{"formula": "antimony sulfide", "sg": "P2_1/c, monoclinic", "case": "two-dimensional crystal, 1 layer thick", "xc": "rVV10", "remark": "doubtful: it relaxed to a cell whose proportions differ from the given one's by over 8%", "electron affinity (EA) [eV]": 3.9}
{"formula": "Cs2AuCdO", "sg": "P2_1/m, monoclinic", "case": "(010) surface plane, 9.7 Å slab", "xc": "DFT-PBEsol", "electron affinity (EA) [eV]": 2.1}
{"formula": "CaSn2Bi2", "sg": "R-3m, rhombohedral", "case": "(0001) surface plane, 8.9 Å slab", "xc": "DFT-HSE06", "electron affinity (EA) [eV]": 3.5}
{"formula": "PtTeSe4", "case": "neutral missing Se atom (V_Se) (next to 2 Pt and 1 Te) in a sheet, 36-atom supercell", "xc": "SG4", "electron affinity (EA) [eV]": 4.7}
{"formula": "NbSiC2", "sg": "Pmn21", "case": "(100) surface, 6.3 Å film", "xc": "HISS", "electron affinity (EA) [eV]": 4.1}
{"formula": "MgHN", "sg": "Ama2, orthorhombic", "case": "(110) surface plane, 5.3 Å slab", "xc": "HISS", "electron affinity (EA) [eV]": 2.0}
{"formula": "TiIrGe", "sg": "Pnma, orthorhombic", "case": "(010) surface plane, 7.9 Å slab", "xc": "DFT-r2SCAN", "electron affinity (EA) [eV]": 4.5}
{"formula": "Pt3TeS4Se", "sg": "R3, rhombohedral", "case": "two-dimensional crystal, N = 2 layers", "xc": "r2SCAN+rVV10", "remark": "doubtful", "electron affinity (EA) [eV]": 4.2}
{"formula": "PtBiS", "sg": "P213", "case": "(001) surface, 6.3 Å film", "xc": "r2SCAN+SOC", "electron affinity (EA) [eV]": 4.4}
{"formula": "InSnBr3", "sg": "R3c, rhombohedral", "case": "(11-20) surface plane, 8.0 Å slab", "xc": "DFT-r2SCAN", "electron affinity (EA) [eV]": 3.3}
{"formula": "MgCuP", "sg": "F-43m, cubic", "case": "(110) surface plane, 10.2 Å slab", "xc": "DFT (LDA)", "electron affinity (EA) [eV]": 3.9}
{"formula": "GeSSe", "sg": "P2_1/c, monoclinic", "case": "two-dimensional crystal, 1 layer thick", "xc": "HSE06+D3", "electron affinity (EA) [eV]": 3.3}
{"formula": "Ti2RuNiSb2", "sg": "I-42d", "case": "(110) surface, 8.5 Å film", "xc": "DFT-r2SCAN", "electron affinity (EA) [eV]": 4.1}
{"formula": "InAl4P4As", "sg": "R3m, rhombohedral", "case": "(11-20) surface plane, 7.9 Å slab", "xc": "optB86b-vdW", "electron affinity (EA) [eV]": 4.3}
{"formula": "Al5P4As", "sg": "Cm", "case": "(010) surface, 7.8 Å film", "xc": "TM", "electron affinity (EA) [eV]": 4.3}
{"formula": "K2HfH6", "sg": "P-62m, hexagonal", "case": "(10-10) surface plane, 5.4 Å slab", "xc": "revTPSS", "electron affinity (EA) [eV]": 0.6}
{"formula": "PbBrI", "sg": "Pnma, orthorhombic", "case": "(001) surface plane, 10.6 Å slab", "xc": "DFT-HSE06", "electron affinity (EA) [eV]": 4.0}
{"formula": "HfTiS4", "sg": "P2_1, monoclinic", "case": "(100) surface plane, 11.6 Å slab", "xc": "TASK", "electron affinity (EA) [eV]": 5.3}
{"formula": "Li2BrI", "sg": "Cm", "case": "(010) surface, 10.8 Å film", "xc": "DFT-r2SCAN", "electron affinity (EA) [eV]": 1.7}
{"formula": "RuNbO4", "sg": "I4_1md, tetragonal", "case": "(110) surface plane, 9.6 Å slab", "xc": "HISS", "remark": "doubtful", "electron affinity (EA) [eV]": 6.0}
{"formula": "In4GaAs3Sb2", "sg": "Cm", "case": "(010) surface, 4.4 Å film", "xc": "DFT-r2SCAN", "electron affinity (EA) [eV]": 3.6}
{"formula": "AuGaBrI3", "sg": "P1, triclinic", "case": "two-dimensional crystal, N = 2 layers", "xc": "DFT (LDA)", "remark": "doubtful", "electron affinity (EA) [eV]": 4.8}
{"formula": "MgPb2SSe2", "sg": "Imm2, orthorhombic", "case": "(100) surface plane, 10.2 Å slab", "xc": "DFT-PBEsol", "electron affinity (EA) [eV]": 4.0}
{"formula": "In2ZrI6", "sg": "R-3, rhombohedral", "case": "two-dimensional crystal, N = 3 layers", "xc": "DFT-HSE06", "electron affinity (EA) [eV]": 4.0}
{"formula": "corundum-type indium(III) oxide", "sg": "R-3c, rhombohedral", "case": "(11-20) surface plane, 5.5 Å slab", "xc": "r2SCAN+rVV10", "electron affinity (EA) [eV]": 5.5, "expt.": "In2O3 (Ia-3): electron affinity = 4.5 eV"}
{"formula": "PbAt2", "sg": "P6_3mc, hexagonal", "case": "two-dimensional crystal, N = 2 layers", "xc": "mBEEF", "electron affinity (EA) [eV]": 4.0}
{"formula": "CsAu2F7", "sg": "C2/c", "case": "(001) surface, 12.6 Å film", "xc": "DFT-r2SCAN", "electron affinity (EA) [eV]": 5.7}
{"formula": "In3Al2As4Sb", "sg": "Imm2, orthorhombic", "case": "(010) surface plane, 8.5 Å slab", "xc": "vdW-DF-cx", "electron affinity (EA) [eV]": 4.1}
{"formula": "magnesium boron nitride", "sg": "P4/mmm, tetragonal", "case": "(110) surface plane, 6.5 Å slab", "xc": "mTASK", "electron affinity (EA) [eV]": 0.9}
{"formula": "Ga2Se5", "sg": "C2/m, monoclinic", "case": "two-dimensional crystal, 1 layer thick", "xc": "HSE06+D3", "electron affinity (EA) [eV]": 3.6}
{"formula": "Sn5S6", "sg": "C2/m, monoclinic", "case": "(010) surface plane, 11.2 Å slab", "xc": "SOGGA", "electron affinity (EA) [eV]": 4.3}
{"formula": "Nb2W2O11", "sg": "R-3m, rhombohedral", "case": "two-dimensional crystal, 1 layer thick", "xc": "DFT (LDA)", "electron affinity (EA) [eV]": 6.9}